Computed values

CaPbTi2O6 (P4mm) by MS2 -> theoretical largest eigenvalue gap in the neighborhood of the Fermi level 2.243 eV, theoretical energy of the lowest unoccupied state relative to the highest occupied state 2.243 eV
Al2NP (Cm), neutral antisite Al on the P sublattice (Al_P), (10-10) biaxial strain ε = -2.25% (indexed on the ordered crystal's axes), 32 atoms per cell, elemental reference states by MACE-MPA-0 (machine-learned potential) -> E_form 1.93 eV
Mo2SeSTe2, freestanding sheet by DFT (PBE) (remark: doubtful) -> ionization energy 5.69 eV
Fe2Co3Ga(1 1 0) surface (P4/mmm), film thickness 4.0 Å by DFT (PBEsol) -> ⟨d_NN⟩ 2.346 Å, film thickness measured between the outermost atomic centers 2.669 Å, closest atom–atom distance 2.313 Å
MgGe2O5 (P-1) by HSE06@PBE -> theoretical electronic band gap 4.56 eV
IrNiSi2 (Pmn21) by PET-OMat-S (machine-learned potential) (remark: without LO-TO splitting) -> top zone-centre optical mode 456 cm^-1
InScAl2O6(0 0 1) surface (P21/c), film thickness 5.1 Å by r2SCAN meta-GGA -> electron affinity (EA) 3.70 eV
wurtzite aluminum phosphide(11-20) surface (P63mc), film thickness 7.7 Å by AM05 -> electron affinity (EA) 3.90 eV
SnGe2Se3(11-20) surface (P3m1), film thickness 8.0 Å by rSCAN -> electron affinity (EA) 4.07 eV
L10 NiFe(1 1 0) surface (P4/mmm), film thickness 8.7 Å by DFT (PBEsol) -> N(E) within ~0.2 eV of E_F 0.874 states/eV per atom, spin polarization ratio near the Fermi energy -58.20 %, max. atomic spin moment m_s 2.906 Bohr magnetons
HfZrN2(1 1 0) surface (P4/mmm), film thickness 4.5 Å by DFT (PBE) -> theoretical electronic band gap 0.00 eV
In2GaAlO6 (P-6m2), neutral O vacancy (V_O) (next to 1 Ga and 3 In), pure-element reservoirs, 30-atom supercell by MACE-MPA-0 (machine-learned potential) -> E_form 4.79 eV
TiNbC2 (P4/mmm) by PET-OMAD-S (machine-learned potential) -> V/N 10.5 A^3/atom
niobium gallium carbide(10-10) surface (P63/mmc), film thickness 13.4 Å by DFT-LDA -> N(E) within ~0.2 eV of E_F 0.532 states/eV per atom
In2SeS (P3m1), freestanding sheet, layer count 4 by r2SCAN+D3(BJ) (remark: doubtful) -> ionization energy 6.10 eV
L12 NbRu3, neutral antisite Ru on the Nb sublattice (Ru_Nb), supercell of 32 atoms, under niobium-rich conditions by DFT (PBE) -> E_form 1.33 eV
CuPt-ordered InGaAs2 (R3m) by PBEsol+D3 (remark: doubtful: it includes the strain energy of another functional's geometry) -> ΔE_f -0.21 eV atom⁻¹
Ga2Al2SbAs3 (Cm) by DFT (PBE) -> harmonic average of the effective mass of holes over crystal directions 0.113 m_e, formation energy referenced to the Cm phases of GaAlSb2 and GaAlAs2 12.48 meV per atom
Hf2CN (P4/mmm) by PW91 (remark: doubtful: it includes the strain energy of another functional's geometry) -> formation energy referenced to the Fm-3m phases of HfC and HfN -68.98 meV per atom
InAlSbAs(11-20) surface (P3m1), film thickness 19.7 Å by vdW-DF-C09 -> ionization energy 4.77 eV
HgZnSe2(11-20) surface (R3m), film thickness 6.2 Å by HSE06 hybrid DFT -> ionization energy 6.09 eV
magnesium telluride(10-10) surface (P63mc), film thickness 4.0 Å by DFT (PBE) -> electron affinity (EA) 3.03 eV
KInTe2 (I4/mcm), (101) surface, 11.1 Å film by HSE06 hybrid DFT -> theoretical min. direct gap 2.102 eV
GaAlNP (P3m1), neutral P vacancy (V_P) (next to 1 Al and 3 Ga), -1% biaxial epitaxial strain on (0001) (ordered-phase indexing), 32-atom simulation cell by DFT (PBE) (remark: doubtful) -> total magnetization of the cell 0.306 Bohr magnetons, max. atomic spin moment m_s 0.052 Bohr magnetons
Si4Ge3C (P3m1) by DFT (PBE) -> ρ_calc 3.761 g/cm3, ⟨d_NN⟩ 2.226 Å, unit-cell parameter a 3.742 Å, lattice constant c 12.46 Å, mean bond length at the C site for 4-fold coordination 2.151 Å, mean bond length at the Ge site for 4-fold coordination 2.364 Å
Fe2Ni3 (Immm) by PET-OMat-S (machine-learned potential) (remark: without LO-TO splitting) -> top zone-centre optical mode 270 cm^-1
SiC2O6 (C222) by MACE-MPA-0 (machine-learned potential) -> ΔE_f -1.50 eV atom⁻¹
Mg5ZnO6 (Cm), neutral O vacancy (V_O) (site 2 of 6), pure-element reservoirs, 36-atom supercell by r2SCAN meta-GGA (remark: doubtful: it includes the strain energy of another functional's geometry) -> E_form 6.97 eV
Pt3NiSi4 (Cmc21) by PET-OMat-S (machine-learned potential) -> ΔE_f -0.62 eV atom⁻¹
Ti2WSe3Te3, freestanding sheet by HSEsol -> theoretical electronic band gap 0.00 eV
MnPt2Ni9 (P2/m), Cu dopant on a Pt site (Cu_Pt), 1 out of 4 by DFT (PBEsol) -> N(E) within ~0.4 eV of E_F 1.335 states/eV per atom, spin polarization ratio near the Fermi energy -34.31 %, total magnetization of the cell 17.82 Bohr magnetons, max. atomic spin moment m_s 3.074 Bohr magnetons
Ca2ZrHfO6 (R3m) by DFT (PBEsol) -> harmonic average of the effective mass of holes over crystal directions 1.434 m_e